First-principles data

When C16H11OCl (P1) is calculated with r2SCAN+rVV10, the hole mass (at 15° from a) is 2.1 m_e, the hole mass (at 17° from [110]) is 5.3 m_e and the hole mass (at 19° from the normal to the ab plane) is 7.6 m_e. We ran r2SCAN meta-GGA on NbV8Al2 (C2/m) and found that its plasma frequency is 1.82 eV, its rms Fermi velocity is 1.47 ×10⁵ m/s, its resistivity times mean free path is 24.0 ×10⁻¹⁶ Ω m², its lowest plasma frequency is 1.59 eV, its highest plasma frequency is 2.10 eV and its resistivity times mean free path along best axis is 19.8 ×10⁻¹⁶ Ω m². When SrPd2Zn2 (I4/mmm) is calculated with r2SCAN meta-GGA, the colour CIELAB (L*) is 83, the colour CIELAB (a*) is -1, the colour CIELAB (b*) is 8 and the colour CIELAB (C*) is 8. When CrCoAs (Pnma) is calculated with r2SCAN meta-GGA, the shear modulus is 68.9 GPa, the Young's modulus is 175 GPa, the Poisson ratio is 0.27, the density is 7.73 g/cm³, the hydrostatic bulk modulus is 128 GPa and the universal anisotropy index is 0.14. We ran r2SCAN meta-GGA on MgInSn2 (P4/mmm) and found that its electrons per atom (filled shells, In 5s) is 1.4, its band centre from the Fermi level (filled shells, In 5s) is -4.90 eV, its electrons per atom (filled shells, In 5p) is 2.0, its band centre from the Fermi level (filled shells, In 5p) is -4.05 eV, its electrons per atom (filled shells, Sn 5s) is 1.7 and its band centre from the Fermi level (filled shells, Sn 5s) is -6.73 eV. When Cu6AlGe (Pmm2) is calculated with r2SCAN meta-GGA, the reflectance (450 nm) is 59 %, the reflectance (550 nm) is 43 %, the reflectance (633 nm) is 66 % and the reflectance (650 nm) is 71 %. When Ga7BN8 (Cm) is calculated with r2SCAN meta-GGA, the elastic constant (C11) is 438 GPa, the elastic constant (C12) is 99.8 GPa, the elastic constant (C13) is 103 GPa, the elastic constant (C22) is 381 GPa, the elastic constant (C23) is 135 GPa and the elastic constant (C33) is 387 GPa. When C15H16AlN3O (P-1) is calculated with r2SCAN+rVV10, the nearest neighbours (H–C) is 1.08 Å, the nearest neighbours (N–N) is 1.32 Å, the nearest neighbours (C–O) is 1.34 Å, the nearest neighbours (N–C) is 1.35 Å, the nearest neighbours (C–C) is 1.37 Å and the nearest neighbours (Al–O) is 1.84 Å. When PuF5 (plutonium pentafluoride) (I4/m) is calculated with r2SCAN+rVV10, the nearest neighbours (Pu–F) is 2.00 Å. We ran r2SCAN meta-GGA on SrReN3 (C2/c) and found that its volume is 16.9 Å³ per atom. When Ti6CuGa (P4/mmm) is calculated with r2SCAN meta-GGA, the shear modulus is 54.4 GPa, the Young's modulus is 141 GPa, the Poisson ratio is 0.30, the density is 5.49 g/cm³, the hydrostatic bulk modulus is 115 GPa and the universal anisotropy index is 0.38. When Mg2CoIn3 (P63/mmc) is calculated with r2SCAN meta-GGA, the mean Bader charge (Mg) is 1.43 e, the mean Bader charge (Co) is -0.58 e and the mean Bader charge (In) is -0.76 e. We ran r2SCAN meta-GGA on MgTi3Ir4 (R-3m) and found that its mean Bader charge (Mg) is 1.62 e, its mean Bader charge (Ti) is 1.59 e and its mean Bader charge (Ir) is -1.59 e. When Na6HfF12 (P-1) is calculated with HSE06 hybrid DFT, the calculated least direct gap is 2.10 eV and the calculated band gap with spin-orbit coupling is 2.10 eV. When MgZn6Ga8 (R-3) is calculated with r2SCAN meta-GGA, the resistivity times mean free path along worst axis is 12.9 ×10⁻¹⁶ Ω m². We ran r2SCAN+rVV10 on C12H36Cl2MoP4 (I-42m) and found that its mean electron effective mass is 6.80 electron masses. When NpNF (Pmmn) is calculated with HSE06 hybrid DFT, the calculated band gap is 1.79 eV. When Fr2PdBr6 (Fm-3m) is calculated with r2SCAN+rVV10, the mean electron effective mass is 0.64 electron masses. When B2 YCu is calculated with r2SCAN meta-GGA, the states at the Fermi level per eV per atom of its element (Y 4d) is 0.70 and the states at the Fermi level per eV per atom of its element (Cu 3d) is 0.090. When C18H17FO4 (P-1) is calculated with r2SCAN+rVV10, the electrons per atom (filled shells, F 2p) is 5.2 and the band centre from the valence band top (filled shells, F 2p) is -6.65 eV. When Li2SrNpCl8 (P2/m) is calculated with r2SCAN+U, the nearest neighbours (Li–Cl) is 2.38 Å, the nearest neighbours (Np–Cl) is 2.56 Å and the nearest neighbours (Sr–Cl) is 2.82 Å. When C14H16AuS6 (P-1) is calculated with r2SCAN+rVV10, the electrons per atom (filled shells, Au 5d) is 9.1, the band centre from the Fermi level (filled shells, Au 5d) is -5.52 eV, the electrons per atom (filled shells, C 2p) is 3.2, the electrons per atom (filled shells, H 1s) is 0.7, the band centre from the Fermi level (filled shells, H 1s) is -5.84 eV and the electrons per atom (filled shells, S 3p) is 4.1. We ran r2SCAN meta-GGA on Ti4NbNi5Sn5 (R3m) and found that its permittivity at 633 nm (ε1) is 20 and its permittivity at 633 nm (ε2) is 29. When BaNi2In (Pmma) is calculated with r2SCAN meta-GGA, the electrons per atom (filled shells, Ba 5p) is 5.9, the band centre from the Fermi level (filled shells, Ba 5p) is -13.71 eV, the electrons per atom (filled shells, Ni 3d) is 8.9, the band centre from the Fermi level (filled shells, Ni 3d) is -1.56 eV, the electrons per atom (filled shells, In 5s) is 1.6 and the band centre from the Fermi level (filled shells, In 5s) is -5.60 eV. We ran r2SCAN meta-GGA on MgSnP14 (Pnma) and found that its mean electron effective mass is 1.10 electron masses. When Sr4Pd2In3 (C2/m) is calculated with r2SCAN meta-GGA, the elastic constant (C44) is 23.5 GPa, the elastic constant (C55) is 12.2 GPa, the elastic constant (C66) is 27.0 GPa, the elastic constant (C15) is -2.1 GPa, the elastic constant (C25) is -3.8 GPa and the elastic constant (C35) is 3.5 GPa. We ran r2SCAN+rVV10 on C17H17BrO4 (P-1) and found that its electrons per atom (filled shells, Br 4p) is 5.0 and its band centre from the valence band top (filled shells, Br 4p) is -2.37 eV. We ran r2SCAN+rVV10 on BaPt2SnBi (P21/m) and found that its field gradient Vzz (Bi) is 15.3 ×10²¹ V/m², its field gradient's asymmetry (Bi) is 0.23, its quadrupole coupling size (Bi) is 156 MHz and its highest NQR line (Bi) is 26.0 MHz. We ran r2SCAN meta-GGA on Mg5AuGa4 (P4/mmm) and found that its wavelength (dip in reflectance) is 480 nm and its reflectance (dip in reflectance) is 61 %. We ran r2SCAN meta-GGA on La2ZrIr4Ga3 (P-4m2) and found that its states at the Fermi level is 0.52 per eV per atom. When MgMnVO4 (C2221) is calculated with r2SCAN+U, the energy above hull is 0.0 meV/atom and the density is 4.23 g/cm³. When Ti3NiRh2Ga3 (P-62m) is calculated with r2SCAN meta-GGA, the shear modulus is 82.9 GPa, the Young's modulus is 215 GPa, the Poisson ratio is 0.29, the density is 7.89 g/cm³, the hydrostatic bulk modulus is 172 GPa and the universal anisotropy index is 0.05.